With DFT-r2SCAN, we obtain for hexagonal AlAuS2 (P6_3/mmc) a volume of 19.4 Å³/atom.

Calculations on monoclinic Hg8Pd20Ta11 (Cm) with r2SCAN+rVV10 yield a net spin moment of 0.00 μB per atom.

Calculations on cubic Pt3Hf3Sb4 (I-43d) with HSEsol yield a net spin moment of 0.00 μB per atom.

With DFT-r2SCAN, we obtain for Hf4V2O (Fd-3m) an incompressibility of 125 GPa.

Calculations on rhombohedral Ga5Cd5Zr16N8 (R3m) with DFT-r2SCAN yield a ρ_calc of 7.17 g/cc, a decomposition energy (negative if stable) of 60 meV atom⁻¹, a cohesive energy (E_coh) of 5.50 eV/atom and a total DOS at the Fermi energy of 0.34 per eV per atom.

Calculations on MgCdZn2Se4 (I-42m) with HSEsol yield a computed band gap E_g of 2.32 eV.

With DFT-r2SCAN, we obtain for rhombohedral Hf3UC4 (R-3m) a largest atomic magnetic moment of 1.01 Bohr magnetons, a magnetic polarization J of 0.00 T, an abs((N_↑ − N_↓)/(N_↑ + N_↓)) at E_F of 0.00 % and a FM stabilisation energy against the most favourable competing order of -7 meV per magnetic atom.

With DFT-r2SCAN, we obtain for Tb6Zr6N11 (P-31m) a modulus of elasticity in shear of 131 GPa and a Young's modulus E of 321 GPa.